DFT results

compound, case, theory, remark, "rms electron–impurity matrix element times supercell volume at momentum transfer 0.66 Å⁻¹, 0.01 eV from the band edge [eV Å³]"
bulk BAs (F-43m) in which Ge substitutes for 3.12% of the B (N_Ge = 1.1×10²¹ cm⁻³), "neutral dopants in a periodic supercell, undoped r2SCAN lattice parameters, without SOC", HSE06 on r²SCAN geometries, not checked against measurements, 12